1. ZrTiC2 (space group R-3m), dilute Se solute: DFT-r2SCAN enthalpy of solution of Se substituting for C -0.44 eV, enthalpy of solution of Se substituting for C at the solubility limit 2.04 eV, ΔV per Se-for-C substitution 14.0 Å3
2. Hf4NbC5 (space group R-3m), dilute Se solute: DFT-r2SCAN enthalpy of solution of Se substituting for C 1.12 eV, enthalpy of solution of Se substituting for C at the solubility limit 2.47 eV, ΔV per Se-for-C substitution 15.3 Å3
3. Hf5TaC4 (space group #12), isolated Se solute atom: DFT-r2SCAN enthalpy of solution of Se substituting for C -0.52 eV, enthalpy of solution of Se substituting for C at the solubility limit 2.33 eV, ΔV per Se-for-C substitution 15.4 Å3
4. Ta2VC2 (space group R-3m), dilute Se solute: DFT-PBEsol enthalpy of solution of Se substituting for C 2.37 eV, enthalpy of solution of Se substituting for C at the solubility limit 3.49 eV, ΔV per Se-for-C substitution 12.0 Å3
5. TiMoC2 (space group #166), isolated Se solute atom: DFT-r2SCAN enthalpy of solution of Se substituting for C 1.47 eV, enthalpy of solution of Se substituting for C at the solubility limit 2.59 eV, ΔV per Se-for-C substitution 15.6 Å3
6. Zr4AlC3 (space group #194), isolated Se solute atom: DFT-r2SCAN enthalpy of solution of Se substituting for C -0.67 eV, enthalpy of solution of Se substituting for C at the solubility limit 2.19 eV, ΔV per Se-for-C substitution 11.9 Å3
7. V2AlC MAX phase (space group P63/mmc), dilute Se solute: DFT-PBEsol enthalpy of solution of Se substituting for C 2.17 eV, enthalpy of solution of Se substituting for C at the solubility limit 3.65 eV, ΔV per Se-for-C substitution 13.5 Å3
8. HfAl4C4 (space group #164), isolated Se solute atom: DFT-r2SCAN enthalpy of solution of Se substituting for C -0.49 eV, enthalpy of solution of Se substituting for C at the solubility limit 1.02 eV, ΔV per Se-for-C substitution 13.0 Å3
9. TiNb2C2 (space group #15), isolated Se solute atom: DFT-r2SCAN enthalpy of solution of Se substituting for C 1.41 eV, enthalpy of solution of Se substituting for C at the solubility limit 3.47 eV, ΔV per Se-for-C substitution 12.3 Å3
10. Y4C5 (space group #55), isolated Se solute atom: DFT-r2SCAN enthalpy of solution of Se substituting for C -2.85 eV, enthalpy of solution of Se substituting for C at the solubility limit 1.54 eV, ΔV per Se-for-C substitution 9.1 Å3
11. V12Al3C8 (space group #193), isolated Se solute atom: DFT-r2SCAN enthalpy of solution of Se substituting for C 2.92 eV, enthalpy of solution of Se substituting for C at the solubility limit 4.81 eV, ΔV per Se-for-C substitution 14.4 Å3